La4Ag3Sn in I4/mmm, Al substituting for Sn, 1 in 4
functional: r²SCAN
substitutional energy: 1.07 eV

Sc4GeAsTe2 in P2/m, Sb(As) defect, 1 in every 4 substituted
functional: r²SCAN
substitutional energy: 1.16 eV

iron monosilicide in Pm-3m, Sn(Si) defect, 1 in every 16 substituted
functional: SG4
substitutional energy: 3.00 eV

Al3Ti8 in C2/m, In(Al) defect (next to 12 Ti), 1 in every 9 substituted
functional: BEEF-vdW
remark: doubtful: it includes the strain energy of another functional's geometry
substitutional energy: 0.65 eV

palladium(II) sulfate in C2/c, H(O) defect (site 2 of 2), 1 in every 32 substituted
functional: WC
remark: doubtful: it includes the strain energy of another functional's geometry
substitutional energy: 2.48 eV

CuAuSrSi2 in I-4m2, Ni(Cu) defect, 1 in every 5 substituted
functional: rev-vdW-DF2
remark: doubtful: it includes the strain energy of another functional's geometry
substitutional energy: -0.30 eV

Sc5Ga2Sn in Fmmm, Pb substituting for Sn, 1 in 4
functional: PET-OMat-S (machine-learned potential)
substitutional energy: 0.55 eV

beta-digallium triselenide, Bi(Se) defect (site 2 of 3), 1 in every 30 substituted
functional: HSE
remark: doubtful: it includes the strain energy of another functional's geometry
substitutional energy: 2.25 eV

Zn2HgCdS4 in P-42m, Au(Zn) defect, 1 in every 8 substituted
functional: HSE
remark: doubtful: it includes the strain energy of another functional's geometry
substitutional energy: 3.15 eV

Rh4ScLa2Ge3 in C222, Ga(Ge) defect (8-fold site), 1 in every 9 substituted
functional: PET-OMat-S (machine-learned potential)
substitutional energy: 0.27 eV

Ti2LaBaO5 in P4/mmm, Ca(Ba) defect, 1 in every 4 substituted
functional: PET-OMAD-S (machine-learned potential)
substitutional energy: 0.30 eV

Nb3Si2 in P4/mbm, Ni(Nb) defect (6-fold site), 1 in every 18 substituted
functional: rMS-RPBEl
remark: doubtful: it includes the strain energy of another functional's geometry
substitutional energy: 1.38 eV

IrMgP in P21/c, Rh(Ir) defect, 1 in every 8 substituted
functional: HSE
substitutional energy: -0.44 eV

lanthana in C2/m, N(O) defect (6-fold site), (11-20)-oriented, in-plane biaxial strain of -1%, 1 of 18 sites doped
functional: GGA-PBEsol
substitutional energy: 5.35 eV

TiNi2Si6 in P-3m1, Hf substituting for Ti, 1 in 4
functional: SOGGA
substitutional energy: 0.09 eV

ZrCo2Zn in Fm-3m, Mn substituting for Co, 1 in 16
functional: r²SCAN
remark: doubtful
substitutional energy: -0.54 eV